Calculated properties

Q: What does DFT-LDA give for the (110) surface of HfPd2Ag (P4/mmm) (9.6 Å film)?
A: The work function φ is 4.50 eV.

Q: What does HSE06 hybrid DFT give for a neutral Ga vacancy (next to 3 N and 1 P) in Ga2Al3N2P3 (P1) (30-atom cell) (remark: doubtful: the moment doesn't fit the electron count, so bands are partly filled on this k-mesh)?
A: The calculated largest gap near E_F is 0.826 eV, the calculated ε(lowest unoccupied) − ε(highest occupied) is 0.000 eV, the total magnetic moment per cell is 1.846 μ_B and the largest on-site spin moment is 0.411 μ_B.

Q: What does r2SCAN+rVV10 give for BaPdNiZn (R3m, #160)?
A: The volume per atom is 21.9 Å3/atom.

Q: What does r2SCAN meta-GGA give for neutral interstitial He in LaAg2O4 (I41/a, #88) (supercell of 28 atoms)?
A: The maximum displacement of a host atom from its unrelaxed position is 0.177 Å.

Q: What does r2SCAN meta-GGA give for a substitutional S impurity at the P site in skutterudite rhodium triphosphide (1/24 substitution)?
A: The DOS near E_F (about ±0.4 eV) is 0.254 states/eV per atom.

Task: estimate the mBEEF result for N substituting for C (5-fold site) in CsNaC2 (Pbcm) (1 in 16).
Answer: total magnetic moment per cell 0.995 μ_B and largest on-site spin moment 0.115 μ_B

Task: estimate the HSE06 hybrid DFT result for MgHf2S4 (C2/m) (remark: doubtful: it includes the strain energy of another functional's geometry).
Answer: heat of formation -1.61 eV per atom

Q: What does MACE-MPA-0 (machine-learned potential) give for Ba2PbPdO4 (I4/mmm, #139)?
A: The arithmetic mean of the Voigt and Reuss shear moduli is 32.73 GPa, the Young's modulus E in the Hill approximation is 85.94 GPa, the elastic tensor component C11 is 172.0 GPa, the elastic tensor component C12 is 81.55 GPa, the elastic tensor component C13 is 38.99 GPa and the elastic tensor component C33 is 86.21 GPa.

Q: What does HISS give for orthorhombic SrCuO2?
A: The DOS near E_F (about ±0.2 eV) is 0.123 states/eV per atom.

Q: What does DFT-LDA give for the (100) face of MgMnSi (P4/nmm, #129) (9.5 Å thick film)?
A: The work function φ is 4.48 eV.

Task: estimate the DFT (PBEsol) result for a substitutional Cl impurity at the O site in LaVO4 (lanthanum vanadate) (I41/a, #88) (dopant: Cl, 3.12%).
Answer: calculated ε(lowest unoccupied) − ε(highest occupied) 0.376 eV

Task: estimate the r2SCAN+SOC result for neutral Au on the Zr site in L21 ZrAu2In (supercell size: 32 atoms, reference: pure elements) (remark: doubtful: it includes the strain energy of another functional's geometry).
Answer: formation energy E_f 2.25 eV